First-principles data

Task: estimate the transition-state theory on ωB97M-V//r²SCAN+rVV10 with a CCSD(T) cluster correction result for the reaction O-H* + BCl3 → O-BCl2* + HCl (first ligand exchange) on α-cristobalite SiO2(101) with 4.9 single Si-OH groups per nm² (A = 1.63 nm² per surface cell) (remark: r2SCAN+rVV10 missed its lab check on barriers; a lower path may exist; other bonds change too).
Answer: log10 of the rate coefficient in s⁻¹ for crossing the barrier out of the adsorbed state at 300 °C 8.8 and log10 of the rate coefficient in s⁻¹ for crossing the barrier out of the adsorbed state at 400 °C 9.3

Q: What does transition-state theory on rev-vdW-DF2//r²SCAN+rVV10 give for the reaction GeCl3* + H* → GeCl2* + HCl(g) (elimination from an adsorbed fragment; the group's Cl leaves with the other site's H) at two bonded surface atoms (Ge-GeCl3 and Ge-H) on H-covered Ge(110) surface, apart from the reacting sites (A = 1.36 nm² per surface cell) (remark: not checked against measurements; the products lie above the transition state)?
A: The log₁₀ of the first-order rate constant for barrier crossing at 300 °C, in s⁻¹ is 0.9, the log₁₀ of the first-order rate constant for barrier crossing at 400 °C, in s⁻¹ is 2.8 and the log₁₀ of the first-order rate constant for barrier crossing at 500 °C, in s⁻¹ is 4.2.